Computed values

At the r²SCAN level, Ni2CdIn8 (No. 65) shows a share of sunlight that a flat surface absorbs of 34 %, a plasmonic quality −ε1/ε2 at 633 nm of 0.45, a reflectance at 633 nm of 67 %, a transmittance of daylight through a film 10 nm thick of 17 %, a contrast of the reflectance between polarisations at 633 nm of 13 points and a mean ε2 of the transitions between bands from 800 to 2500 nm of 42.8.
At the r²SCAN level, Mg3Ag12Cd3Al2 (No. 146) shows a share of sunlight that a flat surface absorbs of 23 %, a plasmonic quality −ε1/ε2 at 633 nm of 1.02, a reflectance at 633 nm of 77 %, a transmittance of daylight through a film 10 nm thick of 20 %, a contrast of the reflectance between polarisations at 633 nm of 8 points and a ratio of the second-greatest to the greatest of the three principal plasma energies of 1.
At the r2SCAN+rVV10 level, CaRh2Si2 (No. 139) shows a share of sunlight that a flat surface absorbs of 44 %, a plasmonic quality −ε1/ε2 at 633 nm of 0.05, a reflectance at 633 nm of 53 % and a contrast of the reflectance between polarisations at 633 nm of 3 points.
At the r2SCAN+rVV10 level, Ag4BrF2 (No. 123) shows a share of sunlight that a flat surface absorbs of 67 %, a plasmonic quality −ε1/ε2 at 1550 nm of 0.77, a reflectance at 1550 nm of 62 % and a contrast of the reflectance between polarisations at 1550 nm of 9 points.
At the r²SCAN level, RhAuAl4 (No. 141) shows a share of sunlight that a flat surface absorbs of 22 %, a plasmonic quality −ε1/ε2 at 633 nm of 2.96, a reflectance at 633 nm of 85 % and a transmittance of daylight through a film 10 nm thick of 56 %.
At the r²SCAN level, TaNiP (Pnma) shows a share of sunlight that a flat surface absorbs of 46 %, a plasmonic quality −ε1/ε2 at 633 nm of 0.00, a reflectance at 633 nm of 49 %, a transmittance of daylight through a film 10 nm thick of 25 %, a contrast of the reflectance between polarisations at 633 nm of 2 points and a ratio of the second-greatest to the greatest of the three principal plasma energies of 0.98.
According to r²SCAN, alpha-ThNi2P2 has a share of sunlight that a flat surface absorbs of 49 %, a plasmonic quality −ε1/ε2 at 633 nm of 0.00, a reflectance at 633 nm of 43 %, a transmittance of daylight through a film 10 nm thick of 31 %, a contrast of the reflectance between polarisations at 633 nm of 10 points and a ratio of the second-greatest to the greatest of the three principal plasma energies of 0.87.
At the r²SCAN level, Nb3Mo2 (No. 139) shows a share of sunlight that a flat surface absorbs of 32 %, a plasmonic quality −ε1/ε2 at 633 nm of 0.12, a reflectance at 633 nm of 61 % and a share of daylight that a film 10 nm thick passes of 16 %.